Relaxed structures from a DFT study of cyclo[CH(SiI2)CHCHCHCH] adsorbed on Si/Ti-terminated C54-TiSi2(131) (axes a < b < c)

They can include metastable forms and reference structures, such as a clean host or a free molecule. Learned potentials proposed many of the starting structures, and made any amorphous part.

A slab (C5H5I2Si49Ti24), relaxed in rev-vdW-DF2 with the first 36 atoms held:
85
Lattice="11.2998 0 0 -0.3276 9.7828 0 0 0 25" pbc="T T F"
Ti 2.534 0.134 6.02
Si -0.004 1.211 6
Si 8.731 2.317 6.04
Ti 6.192 3.394 6.02
Si 3.653 4.472 6
Si 1.088 5.578 6.04
Ti 9.849 6.655 6.02
Si 7.311 7.733 6
Si 4.746 8.839 6.04
Si 6.667 0.95 6.575
Si 4.103 2.057 6.615
Ti 1.564 3.134 6.596
Si 10.325 4.211 6.575
Si 7.76 5.317 6.615
Ti 5.221 6.395 6.596
Si 2.682 7.472 6.575
Si 0.117 8.578 6.615
Ti 8.879 9.656 6.596
Si 4.083 0.167 8.302
Si 1.518 1.274 8.342
Ti 10.279 2.351 8.322
Si 7.74 3.428 8.302
Si 5.175 4.535 8.342
Ti 2.636 5.612 8.322
Si 0.098 6.689 8.302
Si 8.832 7.796 8.342
Ti 6.294 8.873 8.322
Si 8.189 1.013 8.918
Ti 5.651 2.09 8.898
Si 3.112 3.168 8.878
Si 0.547 4.274 8.918
Ti 9.308 5.351 8.898
Si 6.769 6.428 8.878
Si 4.204 7.535 8.918
Ti 1.666 8.612 8.898
Si 10.427 9.69 8.878
Ti 3.065 1.299 10.602
Si 0.535 2.383 10.614
Si 4.176 5.647 10.626
Si 7.823 8.939 10.65
Si 5.61 0.24 10.66
Si 9.261 3.5 10.677
Ti 6.7 4.592 10.67
Si 1.6 6.765 10.694
Ti 10.355 7.847 10.676
Si 7.19 2.14 11.189
Ti 2.098 4.302 11.226
Si 10.85 5.394 11.174
Si 8.252 6.547 11.247
Ti 5.734 7.561 11.191
Si 3.238 8.649 11.172
Si 0.647 9.77 11.245
Ti 9.735 1.053 11.26
Si 4.593 3.26 11.262
Si 4.617 1.267 12.769
Si 2.111 2.401 12.883
Si 8.182 4.63 12.855
Ti 3.167 6.8 12.874
Ti 7.099 0.37 12.998
Ti 10.932 3.554 12.964
Si 5.649 5.745 13.031
Si 0.662 7.864 12.966
Si 9.281 8.964 12.959
Si 0.094 0.973 13.402
Si 3.657 4.333 13.449
Si 1.096 5.514 13.408
Si 8.894 2.21 13.471
Ti 6.175 3.187 13.512
Ti 9.821 6.51 13.508
Si 7.196 7.623 13.476
Si 4.743 8.623 13.504
Ti 2.24 9.763 13.45
Si 9.469 4.328 14.884
C 6.766 1.52 15.165
H 6.408 0.493 15.337
C 8.247 1.846 15.309
C 6.026 2.623 15.729
H 8.851 1.094 15.838
H 4.938 2.638 15.843
I 0.742 3.307 15.834
C 8.295 3.267 15.978
C 6.854 3.702 15.99
I 9.754 6.69 16.307
H 6.523 4.658 16.395
H 8.713 3.233 17.003

A slab (C5H5I2Si49Ti24), relaxed in rev-vdW-DF2 with the first 36 atoms held:
85
Lattice="11.2998 0 0 -0.3276 9.7828 0 0 0 25" pbc="T T F"
Ti 2.534 0.134 6.02
Si -0.004 1.211 6
Si 8.731 2.317 6.04
Ti 6.192 3.394 6.02
Si 3.653 4.472 6
Si 1.088 5.578 6.04
Ti 9.849 6.655 6.02
Si 7.311 7.733 6
Si 4.746 8.839 6.04
Si 6.667 0.95 6.575
Si 4.103 2.057 6.615
Ti 1.564 3.134 6.596
Si 10.325 4.211 6.575
Si 7.76 5.317 6.615
Ti 5.221 6.395 6.596
Si 2.682 7.472 6.575
Si 0.117 8.578 6.615
Ti 8.879 9.656 6.596
Si 4.083 0.167 8.302
Si 1.518 1.274 8.342
Ti 10.279 2.351 8.322
Si 7.74 3.428 8.302
Si 5.175 4.535 8.342
Ti 2.636 5.612 8.322
Si 0.098 6.689 8.302
Si 8.832 7.796 8.342
Ti 6.294 8.873 8.322
Si 8.189 1.013 8.918
Ti 5.651 2.09 8.898
Si 3.112 3.168 8.878
Si 0.547 4.274 8.918
Ti 9.308 5.351 8.898
Si 6.769 6.428 8.878
Si 4.204 7.535 8.918
Ti 1.666 8.612 8.898
Si 10.427 9.69 8.878
Ti 3.049 1.321 10.637
Si 0.53 2.377 10.617
Si 4.177 5.653 10.625
Si 5.608 0.247 10.673
Si 9.265 3.513 10.677
Ti 6.706 4.593 10.69
Si 1.613 6.774 10.682
Ti 10.358 7.854 10.681
Si 7.826 8.919 10.653
Ti 9.737 1.033 11.241
Si 7.203 2.134 11.186
Si 4.604 3.257 11.248
Ti 2.106 4.298 11.165
Si 10.872 5.421 11.172
Ti 5.736 7.559 11.2
Si 3.239 8.665 11.174
Si 8.261 6.535 11.301
Si 0.635 9.773 11.279
Si 4.607 1.28 12.799
Ti 10.828 3.582 12.866
Si 8.287 4.559 12.908
Ti 3.156 6.794 12.874
Si 0.694 7.784 12.91
Ti 7.092 0.366 13.019
Si 2.034 2.48 12.954
Si 5.655 5.73 13.009
Si 9.291 8.945 12.967
Si 0.082 1.023 13.432
Si 8.864 2.175 13.423
Ti 2.217 9.771 13.447
Ti 6.212 3.191 13.494
Si 3.612 4.33 13.451
Si 1.179 5.355 13.458
Si 7.201 7.612 13.505
Si 4.727 8.63 13.503
Ti 9.869 6.487 13.562
C 6.786 1.543 15.184
C 8.307 1.698 15.271
Si 10.176 3.827 15.278
H 6.302 0.594 15.449
H 8.86 0.85 15.698
C 6.229 2.78 15.688
H 5.155 2.968 15.808
C 7.217 3.727 15.914
C 8.553 3.05 16.019
H 7.03 4.741 16.269
I 9.849 6.4 16.312
I 0.626 3.022 16.962
H 8.771 2.875 17.093

A slab (C5H5I2Si49Ti24), relaxed in rev-vdW-DF2 with the first 36 atoms held:
85
Lattice="11.2998 0 0 -0.3276 9.7828 0 0 0 25" pbc="T T F"
Ti 2.534 0.134 6.02
Si -0.004 1.211 6
Si 8.731 2.317 6.04
Ti 6.192 3.394 6.02
Si 3.653 4.472 6
Si 1.088 5.578 6.04
Ti 9.849 6.655 6.02
Si 7.311 7.733 6
Si 4.746 8.839 6.04
Si 6.667 0.95 6.575
Si 4.103 2.057 6.615
Ti 1.564 3.134 6.596
Si 10.325 4.211 6.575
Si 7.76 5.317 6.615
Ti 5.221 6.395 6.596
Si 2.682 7.472 6.575
Si 0.117 8.578 6.615
Ti 8.879 9.656 6.596
Si 4.083 0.167 8.302
Si 1.518 1.274 8.342
Ti 10.279 2.351 8.322
Si 7.74 3.428 8.302
Si 5.175 4.535 8.342
Ti 2.636 5.612 8.322
Si 0.098 6.689 8.302
Si 8.832 7.796 8.342
Ti 6.294 8.873 8.322
Si 8.189 1.013 8.918
Ti 5.651 2.09 8.898
Si 3.112 3.168 8.878
Si 0.547 4.274 8.918
Ti 9.308 5.351 8.898
Si 6.769 6.428 8.878
Si 4.204 7.535 8.918
Ti 1.666 8.612 8.898
Si 10.427 9.69 8.878
Si 0.508 2.419 10.624
Si 4.196 5.63 10.637
Ti 10.345 7.85 10.636
Si 7.834 8.907 10.639
Si 5.592 0.256 10.69
Ti 3.06 1.318 10.654
Si 9.242 3.535 10.714
Ti 6.715 4.591 10.669
Si 1.645 6.748 10.652
Si 0.944 0.05 11.219
Ti 9.735 1.046 11.169
Si 7.233 2.143 11.2
Ti 2.101 4.295 11.177
Si 10.889 5.413 11.247
Ti 5.755 7.556 11.171
Si 3.24 8.65 11.217
Si 4.629 3.232 11.279
Si 8.278 6.502 11.299
Si 0.536 7.893 12.635
Ti 7.116 0.268 12.89
Si 4.648 1.233 12.898
Ti 10.786 3.506 12.904
Si 8.33 4.559 12.925
Ti 3.138 6.755 12.93
Si 1.956 2.441 12.995
Si 5.665 5.743 13.012
Si 9.258 9.024 12.995
Si 3.662 4.206 13.41
Si 7.23 7.587 13.423
Si 11.211 1.051 13.468
Si 8.773 2.05 13.521
Si 1.251 5.101 13.546
Si 4.796 8.557 13.52
Ti 6.188 3.246 13.584
Ti 2.184 9.703 13.617
Ti 9.875 6.582 13.812
Si 1.307 7.282 14.661
C 9.847 7.844 15.844
C 9.078 5.664 15.918
C 8.693 7.046 15.879
H 9.891 8.927 15.932
H 8.388 4.823 15.953
C 10.469 5.588 15.968
C 11.03 6.959 15.982
H 7.672 7.408 15.976
H 11.057 4.682 16.091
I 2.473 0.465 16.248
I 5.962 3.219 16.206
H 0.378 7.211 16.842

A slab (C5H5I2Si49Ti24), relaxed in rev-vdW-DF2 with the first 36 atoms held:
85
Lattice="11.2998 0 0 -0.3276 9.7828 0 0 0 25" pbc="T T F"
Ti 2.534 0.134 6.02
Si -0.004 1.211 6
Si 8.731 2.317 6.04
Ti 6.192 3.394 6.02
Si 3.653 4.472 6
Si 1.088 5.578 6.04
Ti 9.849 6.655 6.02
Si 7.311 7.733 6
Si 4.746 8.839 6.04
Si 6.667 0.95 6.575
Si 4.103 2.057 6.615
Ti 1.564 3.134 6.596
Si 10.325 4.211 6.575
Si 7.76 5.317 6.615
Ti 5.221 6.395 6.596
Si 2.682 7.472 6.575
Si 0.117 8.578 6.615
Ti 8.879 9.656 6.596
Si 4.083 0.167 8.302
Si 1.518 1.274 8.342
Ti 10.279 2.351 8.322
Si 7.74 3.428 8.302
Si 5.175 4.535 8.342
Ti 2.636 5.612 8.322
Si 0.098 6.689 8.302
Si 8.832 7.796 8.342
Ti 6.294 8.873 8.322
Si 8.189 1.013 8.918
Ti 5.651 2.09 8.898
Si 3.112 3.168 8.878
Si 0.547 4.274 8.918
Ti 9.308 5.351 8.898
Si 6.769 6.428 8.878
Si 4.204 7.535 8.918
Ti 1.666 8.612 8.898
Si 10.427 9.69 8.878
Ti 3.039 1.339 10.644
Si 0.516 2.393 10.623
Si 4.177 5.652 10.62
Si 7.841 8.895 10.643
Si 5.596 0.253 10.677
Si 9.259 3.508 10.683
Ti 6.708 4.578 10.679
Si 1.609 6.78 10.685
Ti 10.372 7.848 10.673
Ti 9.751 1.031 11.176
Si 7.224 2.135 11.197
Ti 2.089 4.307 11.185
Si 10.89 5.399 11.177
Si 3.216 8.677 11.184
Si 0.955 0.005 11.295
Si 4.611 3.265 11.255
Si 8.286 6.494 11.261
Ti 5.742 7.548 11.256
Si 4.596 1.33 12.815
Ti 7.083 0.28 12.92
Ti 10.786 3.534 12.89
Si 8.332 4.505 12.917
Ti 3.157 6.784 12.879
Si 0.696 7.811 12.918
Si 1.981 2.479 12.954
Si 5.624 5.663 12.982
Si 9.317 9.015 12.986
Ti 9.87 6.51 13.428
Si 7.383 7.517 13.41
Si 4.672 8.687 13.43
Ti 2.55 0.021 13.549
Si -0.036 1.051 13.499
Si 8.814 2.021 13.494
Si 3.545 4.314 13.506
Si 1.105 5.366 13.522
Ti 6.225 3.194 13.571
Si 6.302 0.548 15.261
I 3.593 0.534 16.11
I 6.375 3.393 16.286
H 7.704 6.462 16.55
H 9.71 8.29 16.504
C 8.652 8.514 16.647
C 7.581 7.54 16.661
C 8.127 9.762 16.846
H 8.997 0.922 16.888
C 6.389 8.184 16.875
H 5.403 7.728 16.954
C 6.654 9.638 16.964
H 6.475 0.425 17.756

A slab (C5H5I2Si49Ti24), relaxed in rev-vdW-DF2 with the first 36 atoms held:
85
Lattice="11.2998 0 0 -0.3276 9.7828 0 0 0 25" pbc="T T F"
Ti 2.534 0.134 6.02
Si -0.004 1.211 6
Si 8.731 2.317 6.04
Ti 6.192 3.394 6.02
Si 3.653 4.472 6
Si 1.088 5.578 6.04
Ti 9.849 6.655 6.02
Si 7.311 7.733 6
Si 4.746 8.839 6.04
Si 6.667 0.95 6.575
Si 4.103 2.057 6.615
Ti 1.564 3.134 6.596
Si 10.325 4.211 6.575
Si 7.76 5.317 6.615
Ti 5.221 6.395 6.596
Si 2.682 7.472 6.575
Si 0.117 8.578 6.615
Ti 8.879 9.656 6.596
Si 4.083 0.167 8.302
Si 1.518 1.274 8.342
Ti 10.279 2.351 8.322
Si 7.74 3.428 8.302
Si 5.175 4.535 8.342
Ti 2.636 5.612 8.322
Si 0.098 6.689 8.302
Si 8.832 7.796 8.342
Ti 6.294 8.873 8.322
Si 8.189 1.013 8.918
Ti 5.651 2.09 8.898
Si 3.112 3.168 8.878
Si 0.547 4.274 8.918
Ti 9.308 5.351 8.898
Si 6.769 6.428 8.878
Si 4.204 7.535 8.918
Ti 1.666 8.612 8.898
Si 10.427 9.69 8.878
Si 0.523 2.376 10.631
Si 4.182 5.654 10.633
Si 7.836 8.914 10.619
Si 5.582 0.261 10.691
Ti 3.051 1.335 10.677
Si 9.245 3.511 10.685
Ti 6.7 4.601 10.65
Si 1.618 6.771 10.682
Ti 10.368 7.833 10.673
Ti 9.728 1.026 11.246
Si 7.185 2.15 11.173
Ti 2.107 4.292 11.165
Si 10.883 5.384 11.201
Ti 5.748 7.577 11.185
Si 3.243 8.667 11.177
Si 4.63 3.253 11.303
Si 8.272 6.531 11.256
Si 0.638 9.759 11.258
Si 8.223 4.611 12.816
Ti 7.139 0.264 12.879
Si 4.672 1.31 12.922
Ti 10.76 3.535 12.934
Ti 3.142 6.805 12.89
Si 0.685 7.763 12.909
Si 1.997 2.496 13.008
Si 5.622 5.756 12.964
Si 9.277 8.918 12.977
Si 0.061 0.956 13.39
Si 8.691 2.17 13.365
Si 3.596 4.32 13.44
Ti 2.218 9.772 13.432
Si 1.169 5.306 13.488
Si 7.201 7.592 13.496
Si 4.756 8.637 13.528
Ti 9.871 6.435 13.589
Ti 6.214 3.283 13.683
Si 9.512 3.896 15.142
C 6.572 4.549 15.77
H 6.634 5.633 15.842
C 7.14 2.278 15.896
C 5.747 2.396 15.898
C 5.404 3.793 15.889
H 5.043 1.569 15.968
C 7.757 3.648 16.011
H 4.397 4.186 16.017
H 7.697 1.357 16.06
I 9.769 6.705 16.286
I 11.006 2.861 16.976
H 8.081 3.795 17.071
